Computed values

GFN1-xTB (tight binding) gives trigonal GeSi₁₁ (space group P3m1) an effective mass of electrons of 0.34 mₑ. r2SCAN predicts that tetragonal K₂O (space group P4₂/mnm) has an effective mass of electrons of 0.42 mₑ. LDA gives rhombohedral SnPbHf₂O₆ (space group R3m) an effective mass of electrons of 0.38 mₑ. SCAN+rVV10 predicts that half-Heusler TiIrAs has an effective mass of electrons of 0.20 mₑ. PBEsol gives MgZn3Se4 (space group P-43m) an effective mass of electrons of 0.11 mₑ. r2SCAN+rVV10 predicts that monoclinic ZnPb₂I₆ (space group C2/m) has an effective mass of electrons of 0.47 mₑ. LDA (VWN) gives CsGeP (space group P3m1) (remark: doubtful) an effective mass of electrons of 0.28 mₑ. MS-B86bl predicts that tetragonal Rb₂NaAsBr₂Cl₄ (space group I4/mmm) has an effective mass of electrons of 0.60 mₑ. HSE06 predicts that tetragonal LiBa₄AgC₂O₁₀ (space group I4̄2m) has an effective mass of electrons of 1.61 mₑ. PBEsol gives Ca2CdSO6 (space group R-3) an effective mass of electrons of 0.51 mₑ. LDA gives orthorhombic LaInS₃ (space group Pnma) an effective mass of electrons of 0.54 mₑ. rVV10 gives HfTiZr2S2Se6 (space group P1) (remark: doubtful: the gap is so narrow that the bands may be inverted) an effective mass of electrons of 0.61 mₑ.